Computed values

Compound; Space group; System; Functional; Remark; Result
Eu2BiSb2; Immm; -; DFT-PBEsol; -; net magnetization 2.72 Bohr magnetons per atom
RuCoCuAl; P4mm, tetragonal; -; rev-vdW-DF2; doubtful: it includes the strain energy of another functional's geometry; heat of formation -0.07 eV atom⁻¹
Cu₂TlAlSe₄; Aem2, orthorhombic; -; MACE-MPA-0 (machine-learned potential); -; mean atomic volume 24.5 Å3/atom
Ag₂In₂GaSn₃; C222, orthorhombic; -; PET-OMat-S (machine-learned potential); doubtful: it relaxed to a cell whose proportions differ from the given one's by over 8%; mean atomic volume 24.1 Å3/atom
chalcopyrite magnesium germanium arsenide; -; -1.2% biaxial strain parallel to (100); DFT-r2SCAN; -; computed min. direct gap 1.246 eV
gamma-Cu₃Sn; -; under 12 GPa pressure; DFT (LDA); -; "density of electronic states g(E) within roughly 0.2 eV on either side of the Fermi level 0.199 states/eV per atom; ⟨vF⟩ 12.86 10⁵ m/s"
BaMoS₄; I4₁/a, tetragonal; -; DFT-HSE06; -; computed band gap 1.88 eV
Si3TeO8; C2; -; HSE06+BSE; -; "lowest direct exciton binding energy 1.667 eV; E_opt (first bright exciton) 3.877 eV; refractive index at 589 nm including excitonic effects 1.768"
KBe₂BO₃F₂; R32, rhombohedral; -; DFT-PBEsol; -; electron effective mass 0.58 m₀
K₅AuP₂; R3̄m, rhombohedral; -; rSCAN; -; computed band gap 1.41 eV
cubic potassium niobate; -; -; rSCAN; -; median photon energy of the optical transitions 5.580 eV
HfNbCrN₃; C2/m, monoclinic; -; PBEsol+DMFT; not the ground state; "maximum PM-phase persistent d-shell moment 2.932 μB; largest unscreened (instantaneous) d-shell local moment 3.220 μB"
Re2S2TeSe; Imm2; -; DFT-PBEsol; -; mean atomic volume 19.8 Å3/atom
HfPdCuIn; F4̄3m, cubic; -; DFT-PBEsol; -; heat of formation -0.48 eV atom⁻¹
PbPtO₄; I4₁md, tetragonal; constrained to the SnPtO₄ lattice; TM; -; computed band gap 0.75 eV
PtFe4Ni3; C2; +4.5% uniaxial strain along [100], other dimensions held; PET-OMat-S (machine-learned potential); -; "elastic strain energy 20.23 meV atom⁻¹; uniaxial stress (tension positive) 11.25 GPa"